Calculated properties

rev-vdW-DF2 gives the decomposition of Si2Cl6* into SiCl2SiCl3* and Cl* over Si-terminated C54 TiSi2(111) with CH3 preadsorbed at 8.8 × 10¹⁴ cm⁻² (surface cell area 1.36 nm²) (remark: this method missed its lab check on clean surfaces' barriers; the surface itself rearranges; may include a further rebuilding of the surface; the barrier may be too low, as DFT didn't follow the whole path) a forward barrier Ea,fwd, referenced to the adsorbed reactant of 1.47 eV and an apparent activation barrier, referenced to the gas-phase reactant of 1.04 eV.

r2SCAN gives niobium trialuminide (101) [No. 139] (D022 structure, 17.5 Å slab, with a stepped cut in a cell of 5.07 × 7.42 Å at 73°) (remark: r2SCAN probably overstates the clean faces' magnetism) a work function φ of 4.42 eV.

LAK on r2SCAN+rVV10 geometries gives 2H-MoTe2 (P63/mmc) substitutionally doped with antimony to 5.4×10²⁰ cm⁻³ (2.08% of the tellurium sites) (layered crystal in bulk form, neutral dopant superlattice, r2SCAN+rVV10 cell parameters of the undoped host, SOC excluded) (remark: not checked against measurements) a retained spectral weight (unfolded band, Fermi surface) of 56 %, an antimony admixture in the band at the Fermi energy of 9.3 % and a projected weight of the undoped band on the atom to be replaced, at the Fermi surface of 0.6 %.

transition-state theory on rev-vdW-DF2//r2SCAN+rVV10 gives the reaction SiH4(g) → SiH3* + H* (dissociative adsorption) at the two atoms of one dimer (bare Si and bare Si) on 3C-SiC(001)-2×1, otherwise covered with H (1.52 nm² surface cell) (remark: r2SCAN+rVV10 missed its lab check on barriers) a log10 of the reaction rate per free site in s⁻¹ from the gas at 1 Torr and 1100 °C of 3.7, a log10 of the reaction rate per free site in s⁻¹ from the gas at 1 Torr and 1350 °C of 3.7, a log10 of the reaction rate per free site in s⁻¹ from the gas at 1 Torr and 1600 °C of 3.7 and a common logarithm of the rate constant in s⁻¹ for the adsorbed reactant to cross the barrier at 1100 °C of 11.9.

r2SCAN gives a Zn atom (bonded to 4 O; 3.82 Å from the defect) at interstitial H (charge -1; as a hydroxyl; nearest metals Zn at 2.2 Å, Zn at 2.3 Å, Zn at 2.4 Å, Zn at 2.4 Å and Zn at 2.5 Å) in amorphous In-Zn oxide (In:Zn = 1:5) (remark: such values missed their lab check; a learned potential made the glass; metals trap two of the electrons, and in HSE06 such forms are almost never as stable as charge +1; includes a lasting rearrangement of the glass) a nuclear quadrupole coupling constant C_Q of ⁶⁷Zn of 23.0 MHz and an electric field gradient asymmetry parameter of 0.22.

HSE06 gives C_i in monoclinic zirconium dioxide [No. 14] (total spin moment of 1 μB in the -1 charge state and 0 μB in the -2 charge state, with a metastable structure in the -1 charge state) (remark: one charge is never the lowest (negative U); the host also self-traps holes; such values missed their lab check) a 0 K emission peak width (FWHM) for capture of a VBM hole by the -2 charge state of 0.54 eV.

DD-PBE0 on HSE06 geometries gives the (S_N + Ca_Al) complex in wurtzite aluminum nitride (charge +1, spin 1/2, about Cs symmetry, nucleus: S with 3 Al at 2.18 to 2.19 Å and 1 Ca at 2.47 Å, part of the defect, 3.52 Å from the atom with the most spin) a CQ(³³S) of 7.53 MHz and an integrated spin magnetization in the atom's Voronoi volume of 0.002 electrons.

B3LYP-D4/C-PCM gives the first intermediate in the aqueous cleavage of the Si-C bond of Si(OH)3-CH3 (a cluster model of a low-k organosilicate) by acid hydrolysis with H3O⁺ (6 further explicit waters, etchant at 1 mol/L, dissociative path; at this point: with the bond broken and nothing in its place) a length of the Si–C bond to the leaving group of 2.964 Å.

rev-vdW-DF2 predicts that the reaction TiCp2* → Ti(Cp)* + (Cp)* on Si-terminated TiSi(210) (axes b < c < a) (remark: DFT didn't follow the whole path) has a Ti–C distance in the transition state, breaking bond of 2.36 Å, a rigid-slab imaginary frequency at the first-order saddle point, given as a positive number of 77 cm⁻¹, a net Bader charge of the adsorbate at the transition state of 0.25 e and a zero-point energy correction to the forward activation energy of -0.02 eV.

rev-vdW-DF2 gives the saddle-point configuration for an inward C hop at the Ti(0001) surface (between the most stable absorbed states of C at depths ≤ 2.15 Å and 2.15–4.3 Å, at 1.9 atoms/nm²) (remark: magnetic, but relaxed without spin; a whole plane shifted sideways, so it may depend on the slab's size) a lower of the two C vibrational frequencies perpendicular to the path (host atoms fixed) of 526 cm⁻¹ and a higher frequency of the two C modes orthogonal to the reaction coordinate in a rigid host of 646 cm⁻¹.

ωB97M-V/SMD//B3LYP-D4 predicts that the cleavage of the Ti–O bond by H2O2 (O–O bond retained) in water for the Ti(OH)2F-OTi(OH)3 cluster model of TiO2 (3 added explicit waters, c(etchant) = 1 mol/L, via initial addition of the new group to the metal) (remark: this method missed its lab check; includes the metal's uptake of water; the metal may hold too few waters; forms with a further bridge, which can be much lower, were left out) has a ΔGRC relative to isolated reactants (T = 25 °C) of -12.6 kJ mol⁻¹, an activation free energy ΔG‡ from the isolated reactants to TS1 at 25 °C (H transfer with formation of the Ti-O bond) of 0.4 kJ mol⁻¹, a ΔG for forming the first intermediate, with the bond unbroken and a new non-water ligand on the metal, from the separate reactants at 25 °C of -33.0 kJ mol⁻¹, a G_rel of the 2nd TS (H transfer, 25 °C, reference: reactants at infinite separation) of -32.2 kJ mol⁻¹, a relative Gibbs energy ΔG of INT2 (bond uncleaved, incoming non-water group bound to the metal, 25 °C, separated reactants as zero) of -54.4 kJ mol⁻¹ and a free energy of the H-transfer transition state TS3 relative to the isolated reactants at 25 °C of -5.2 kJ mol⁻¹.

PBEsol ΔSCF on HSE06 geometries predicts that a C atom (bonded to 1 H at 1.09 Å and 3 Si at 1.85 to 1.86 Å; bonded to the added H; 3.9 Å into the 4H-SiC from the interface at the Si face (0001) of 4H-SiC) at a Si vacancy with added 2 H (charge -2; 3.4 Å into the 4H-SiC from the interface at the Si face (0001) of 4H-SiC) in a stack of SiO2 on polar 4H-SiC surfaces (remark: atoms' shifts narrowly missed their lab check; one small model of the interface) has a change in the same atom's C 1s binding energy on introducing the defect of -0.95 eV, an initial-state term of ΔEB(C 1s) relative to the same atom in the defect-free model of -1.22 eV and a core-hole screening contribution to the C 1s shift with respect to the same atom in the absence of the defect of 0.27 eV.

rev-vdW-DF2 gives a parallel bilayer of CdI2-type ZnBr2 on ZrSe2 in AbC CaB stacking (registry given bottom first, anions in caps, strained to a shared lattice constant a) (remark: not checked against measurements) a change in electrostatic potential from the bottom vacuum to the top vacuum of 137.6 mV.

rev-vdW-DF2 predicts that Al(CH3)3(ads) → Al(CH3)2(ads) + CH3(ads) on Al/Cu-terminated θ CuAl2(101) (remark: it probably has a faster way to split) has an Al–C distance in the transition state, breaking bond of 2.79 Å, a rigid-slab imaginary frequency at the first-order saddle point, given as a positive number of 39 cm⁻¹, a net Bader charge of the adsorbate at the transition state of -0.14 e and a zero-point energy correction to the forward activation energy of -0.01 eV.

ωB97M-V//ωB97X-D3(BJ) gives the gas-phase dissociation BMe2(hfac) → BMe2 + hfac (hfac: hexafluoroacetylacetonato) (remark: not checked against measurements) a 0 K bond dissociation energy of 5.67 eV.

r2SCAN-D4/SMD//B3LYP-D4 gives the aqueous cleavage of the Si-O bond of Si(OSiH3)2(CH3)-OSiH3 (a cluster model of a low-k organosilicate) by H3PO4 (3 further explicit waters, etchant at 1 mol/L, associative path) (remark: this method missed its lab check) a log10 k (Eyring, per bond, k in s⁻¹, 25 °C, 1 M etchant) of -1.8.

r2SCAN+rVV10 gives Cl on N's site beside Cl on N's site in free-standing monolayer h-BN (remark: the same atoms are lower as another defect; the conduction band edge is a weakly bound state; such values missed their lab check) an E_CBM - E(0/1-) of 1.15 eV.

HSE06-D3(BJ) on r2SCAN+rVV10 geometries gives PtSSe stacked AbC AcB on a HfS2 layer, its S side down and Se side up (S-Pt-Se) (registry given bottom first, anions in caps, strained to a shared lattice constant a) (remark: not checked against measurements) a change in electrostatic potential from the bottom vacuum to the top vacuum of 706.6 mV.

PBEsol predicts that the band of the Si-O stretch of O bonded to Hf and Si (mixed with the Hf-O stretch of O bonded to Hf and Si; one mode per cell) at the reacting site after the step O-H* + HfCp(NMe2)3 → O-Hf(C5H5)(NMe2)2* + HNMe2 on α-cristobalite SiO2(101) slab bearing 4.9 single silanols (≡Si-OH) per square nanometer of surface (cell area 1.6 nm²) (remark: not checked against measurements; the product may have lower forms) has an absolute IR intensity A per cell (E-field perpendicular to the surface) of 140 km/mol.

r2SCAN gives a freestanding (111) thin film (t = 0.46 nm) of aluminum [No. 225] (2 atomic layers thick, [10-1] transport direction, T = 300 K) (remark: not checked against measurements) a ballistic conductance per unit width at E − EF = +0.2 eV of 8.49 G₀/nm.

r2SCAN ΔSCF on r2SCAN+rVV10 geometries predicts that a C atom (in C8H21N2Si; bonded to 2 H, C and N; one of 4 alike) of reacted SiH2(NEt2)2 (split into C8H21N2Si (on N and Si) and H (on Si)) on clean β-Si3N4(0001) surface (adsorbed at an areal density of 0.67/nm²) (remark: its lab check passed, but had no case like this; the surface is metastable, as it has a lower form; other products may be lower) has an EB(C 1s) (adsorbate-free surface E_vac = 0, calibrated to one experimental line) of 291.79 eV.

r2SCAN-D4//ωB97X-D3(BJ) gives the gas-phase electron-impact dissociative ionization TaF4(NiPr2) + e⁻ → TaF3(NiPr2)⁺ (rearranged) + F + 2e⁻ (remark: not checked against measurements) a 0 K thermochemical threshold energy of 12.09 eV.

RPBE//r2SCAN+rVV10 gives the etch step (*Si)SiCl3 + *Si-Cl → *Si-*Si + SiCl4(g), where the two that stay were already bonded before the step (SiCl4 leaving, with a neighbour's Cl; once the site has reacted with 2 Cl2; Ge in place of one of the site's Si neighbours) on mono-Cl-terminated Si(100)-(2×1) (one Cl bonded to each dimer atom) (1.18 nm² surface cell) (remark: not checked against measurements; includes the strain of a crowded layer; other bonds change too) an energy change of the surface reaction up to the adsorbed products, without desorption of -2.78 eV.

r2SCAN+rVV10 predicts that the band of the antisymmetric Hf-Cl stretch of Cl bonded to Hf (mixed with the antisymmetric In-O stretch of O bonded to Hf and three In; the higher in wavenumber of 2 such; one mode per cell) at the reacting site after the step O-H* + HfCl4 → O-HfCl3* + HCl on hydroxylated bixbyite In2O3(111) surface with 3.4 bridging OH/nm² (cell area 1.8 nm²) (remark: the product may have lower forms; less sure, as it couples to atoms that were held) has a proportion of the band due to the named motion of 45 %.

r2SCAN gives dissolved La in HfC [Fm-3m] (rich limits set by the pure elements or spontaneous vacancies, ignoring other compounds) (remark: this method missed its lab check; this route is in doubt) an equilibrium activation energy Q for diffusion via Hf vacancies in the Hf-rich limit, measured from its lowest-energy site of 10.80 eV and an equilibrium activation energy for diffusion by the Hf vacancy mechanism, relative to its most stable site (C-rich limit) of 9.36 eV.

ωB97M-V//ωB97X-D3(BJ) predicts that the gas-phase protolysis MoH2(EtCp)2 + N2H4 → MoH(NH2NH)(EtCp)2 + H2 has a ratio of the Eckart tunneling-corrected to the uncorrected rate constant for the highest TS at 100 °C of 1.2, a ratio of the Eckart tunneling-corrected to the uncorrected rate constant for the highest TS at 200 °C of 1.1, a ratio of the Eckart tunneling-corrected to the uncorrected rate constant for the highest TS at 300 °C of 1.1 and a ratio of the Eckart tunneling-corrected to the uncorrected rate constant for the highest TS at 400 °C of 1.1.

r2SCAN predicts that amorphous Sc2O3 with one added Mo atom (average of the lowest-energy sites of the cells) (remark: not checked against measurements; a learned potential made the glass) has an E(6+/5+) - E_VBM of 1.15 eV, an E(5+/4+) - E_VBM of 1.75 eV, an E(4+/3+) - E_VBM of 2.53 eV and an E(3+/0) - E_VBM of 3.63 eV.

PW6B95-D3(BJ)//ωB97X-D3(BJ) predicts that the product complex of the gas-phase ligand exchange Ni(CH2CHCH2)Cp + SiH(CH3)3 → NiHCp + Si(CH2CHCH2)(CH3)3 (spin singlet) (remark: not checked against measurements) has a H(298 K) − ΣH(free reactants, 298 K) of -8.1 kJ mol⁻¹.

HSE06 at r2SCAN's lattice predicts that the (B_Ga + As_N) complex in wurtzite gallium nitride (charge 0, Cs symmetry, local vibrational mode: the 3rd highest of 5, in a phonon gap) (remark: its lab check passed, but had no case like this) has a ν_harm of 448 cm⁻¹.

r2SCAN+rVV10 predicts that the ligand transfer O* + TiF4 → O-TiF3* + F*, which hands F to a top Al atom (originally bonded to 3 O) on pristine α-Al2O3(0001) (1.37 nm² surface cell) has a d(F–Al) of the new bond in the product of 1.65 Å and a d(Ti–O) of the new bond in the product of 2.00 Å.

DD-r2SCAN gives F on O's site next to N on O's site in rhombohedral LaAlO3 [R-3c] (in its lowest form at each charge) (remark: rough, as the host's stress is far from linear; not checked against measurements) a relaxation volume for q = +1, EF at the VBM of 3.4 Å³ and a relaxation volume (charge state +1, electron reservoir at the CBM) of 2.0 Å³.

harmonic transition-state theory on rev-vdW-DF2 gives the reaction Ru(Me-amd)2(CO)2* → Ru(Me-amd)2(CO)* + CO* on Ru(0001) precovered with 1.3 Me-amd per nm² (1.59 nm² cell, Me-amd: N,N'-dimethylacetamidinate) (remark: this method missed its lab check on clean surfaces' barriers; the search may have missed a lower arrangement of the layer; may be too fast, as any rise to the separated fragments isn't counted) a log10(kf/s⁻¹) at 200 °C of 11.3, a log10(kf/s⁻¹) at 300 °C of 11.7, a log10(kf/s⁻¹) at 400 °C of 12.0 and a log10 of the probability of reaction per impinging gas molecule at 300 °C, provided the layer does not block it of 0.0.